First-principles data

1. Ho₂CuB₈O₁₆ in Pbam: DFT (r2SCAN) electron density of states mass 21 m_e, effective density of conduction states at 300 K 2.5e+21 per cm³, distance to the next conduction band of its spin 0.00 eV, distance to the conduction bottom of the other spin 3.02 eV, hole mass 10 m_e, hole density of states mass 5.3 m_e
2. SrGa2SiO6 in C2/c: DFT (r2SCAN) electron density of states mass 0.44 m_e, effective density of conduction states at 300 K 7.2e+18 per cm³, distance to the next conduction band 1.85 eV, hole mass 2.7 m_e, hole density of states mass 2.7 m_e, effective density of valence states at 300 K 1.1e+20 per cm³
3. silver niobium oxide (AgNbO₃) in R3̄: DFT (r2SCAN) electron density of states mass 6.8 m_e, effective density of conduction states at 300 K 4.4e+20 per cm³, distance to the next conduction band 0.52 eV, hole mass 3.1 m_e, hole density of states mass 9.8 m_e, effective density of valence states at 300 K 7.7e+20 per cm³
4. Ba₂Mn₂Sb₂O in P6₃/mmc: r²SCAN+rVV10 electron density of states mass 1.0 m_e, effective density of conduction states at 300 K 2.6e+19 per cm³, distance to the next conduction band of its spin 0.00 eV, hole mass 0.92 m_e, hole density of states mass 1.9 m_e, effective density of valence states at 300 K 6.4e+19 per cm³
5. Ac₆TeO₁₂ in R3̄: DFT (r2SCAN) electron density of states mass 0.57 m_e, effective density of conduction states at 300 K 1.1e+19 per cm³, distance to the next conduction band 1.38 eV, hole mass 6.2 m_e, hole density of states mass 16 m_e, effective density of valence states at 300 K 1.6e+21 per cm³
6. CaMgS₂ in R3̄m: DFT (r2SCAN) electron density of states mass 1.1 m_e, effective density of conduction states at 300 K 3e+19 per cm³, distance to the next conduction band 1.50 eV, hole mass 0.78 m_e, hole density of states mass 0.87 m_e, effective density of valence states at 300 K 2e+19 per cm³
7. C₇H₄FeN₂O₆ in Pna2₁: r²SCAN+rVV10 electron density of states mass 19 m_e, effective density of conduction states at 300 K 2e+21 per cm³, distance to the next conduction band of its spin 0.00 eV, hole density of states mass 25 m_e, effective density of valence states at 300 K 3.1e+21 per cm³, distance to the next valence band of its spin 0.00 eV
8. Rb₃NaMn₂O₈ in P3̄m1: r²SCAN+U electron density of states mass 2.7 m_e, effective density of conduction states at 300 K 1.1e+20 per cm³, distance to the next conduction band of its spin 0.06 eV, distance to the conduction bottom of the other spin 0.92 eV, hole mass 5.6 m_e, hole density of states mass 3.6 m_e